First-principles data

Crystal, Case, Theory, Remark, log10 of the upper-bound first-order rate constant (s⁻¹) in the high-pressure limit at 200 °C, log10 of the upper-bound first-order rate constant (s⁻¹) in the high-pressure limit at 300 °C, log10 of the upper-bound first-order rate constant (s⁻¹) in the high-pressure limit at 400 °C
gas-phase reaction As(CF3)3 → As(CF3)2 + CF3, -, a collision-limit estimate on CCSD(T)//PBE0-D3(BJ), not checked against measurements, -8.0, -3.1, 0.3
gas-phase reaction Ti(NCO)(NMe2)3 → Ti(NMe2)3 + NCO, -, a collision-limit estimate on ωB97M-V//PBE0-D3(BJ), "not checked against measurements; unsure, as CCSD(T) disagrees", -32.6, -23.6, -17.3
gas-phase reaction SbEt3 → SbEt2 + Et, -, a collision-limit estimate on ωB97M-V//PBE0-D3(BJ), not checked against measurements, -5.6, -1.1, 2.1
the gas-phase reaction [SrEt2]2 → 2 SrEt2, -, a collision-limit estimate on r2SCAN-D4//PBE0-D3(BJ), not checked against measurements, -6.6, -2.2, 0.8
gas-phase reaction ZnMe(Me-amd) → Zn(Me-amd) + Me, "Me-amd: N,N'-dimethylacetamidinato", a collision-limit estimate on r2SCAN-D4//PBE0-D3(BJ), not checked against measurements, -13.9, -8.3, -4.4
gas-phase reaction PtBr4 → PtBr3 + Br, -, a collision-limit estimate on PBE0-D3(BJ), not checked against measurements; the functionals disagree widely; a ground state's spin is unsure, -0.6, 2.5, 4.6
the gas-phase reaction Ti(C5Me5)(OMe)3 → Ti(OMe)3 + C5Me5, -, a collision-limit estimate on ωB97M(2)//PBE0-D3(BJ), not checked against measurements, -10.6, -4.7, -0.6
gas-phase reaction InH2(nPr) → InH2 + nPr, -, a collision-limit estimate on PBE0-D3(BJ), not checked against measurements, -8.0, -3.4, -0.2